First-principles data

According to MACE-MPA-0 (machine-learned potential), LuYTi2O6 in P4/mmm has a formation energy of -3.1 eV/atom.
At the GGA-PBE level, Li2PbMgP2O8 in P-3 (remark: doubtful) shows a mean electron effective mass of 0.73 m_e.
At the r2SCAN+rVV10 level, PtLa in Cmcm (on the lattice of ZrPt) shows a density of states within about 0.2 eV of the Fermi level of 0.533 states/eV per atom and a mean Fermi velocity of 6.624 10⁵ m/s.
According to GGA-PBEsol, BaPbP in P-6m2 has a density of states within about 0.2 eV of the Fermi level of 0.379 states/eV per atom, a mean Fermi velocity of 6.074 10⁵ m/s, a shear modulus (Hill average) of 9.37 GPa, a Young's modulus (Hill average) of 26.09 GPa, an elastic constant C11 of 68.65 GPa and an elastic constant C12 of 64.20 GPa.
According to HSE06@PBE, ordered W₀.₅Mo₀.₅S₀.₇₅Se₁.₂₅ in P3m1 has a theoretical smallest direct gap of 1.640 eV.
At the PBE+U level, MnDyO₃ in P6₃cm shows a formation energy of -3.1 eV/atom.
At the GGA-PBE level, GeSi₅ in Pmma (at 4.5 GPa) shows a hole mass (harmonic mean over directions) of 0.206 m_e.
According to r²SCAN, ZrHf₂SiO₈ in I4̄m2 (+1.5% biaxial strain in the (001) plane) has a mean electron effective mass of 0.65 m_e.